Simulation summary

According to DFT (LDA), Pb₃ZnCa₅ (10-10) (#193) (slab thickness = 8.1 Å) has a density of states within about 0.2 eV of the Fermi energy of 0.963 states/eV per atom.
According to SCAN+rVV10, VTl₂ClF₅ (#107) (remark: doubtful: it includes the strain energy of another functional's geometry) has an excess enthalpy over a mechanical mixture of Fm-3m Tl₂VF₆ and Fm-3m Tl₂VCl₆ of -1.832 meV per atom.
According to DFT (r2SCAN), the (100) surface of Ca2SnS4 (Pbam) (17.6 Å film) has an electron affinity (EA) of 4.85 eV.
At the SevenNet-0 (machine-learned potential) level, Cu₂ICl (#115) shows a volume of 23.7 A^3/atom.
According to r²SCAN+SOC, Sc at the Ca position in Pd₆Ca₂As₃ (#157) (1/6 substitution) has a density of states within about 0.4 eV of the Fermi energy of 0.338 states/eV per atom.
At the DFT (r2SCAN) level, the (11-20) surface of BaCaIrGa (R3m) (4.3 Å film) shows a density of states within about 0.2 eV of the Fermi energy of 0.663 states/eV per atom.
At the SevenNet-l3i5+D3(BJ) (machine-learned potential) level, a sheet of HfZrSnS6 (R3) (1 layer) shows a cleavage energy of 0.37 J/m^2.
According to r²SCAN-L, the (11-20) surface of PtCu2Al2 (P3m1) (8.1 Å film) has a density of states within about 0.2 eV of the Fermi energy of 0.430 states/eV per atom.
According to DFT (r2SCAN), tetragonal yttrium oxychloride (100) (slab thickness = 7.7 Å) has a mean nearest-neighbour (NN) spacing of 2.415 angstrom, a geometric slab thickness excluding atomic radii of 6.673 angstrom and a minimum nearest-neighbour distance of 2.188 angstrom.
At the DFT (PBEsol) level, Cd at the Cu position in stannite SnHgCu₂Se₄ (#121) (1/8 substitution) shows a calculated HOMO-LUMO energy gap ΔE_HL of 0.000 eV.
At the PET-OMat-S (machine-learned potential) level, Mn substituting for Fe in KFeSe2 (C2/c) (1 in 8) shows a substitutional energy of -0.50 eV.
At the DFT (PBEsol) level, the (100) surface of Ir4Ni (I4/m) (8.9 Å film) shows a surface energy of 3.56 J/m^2.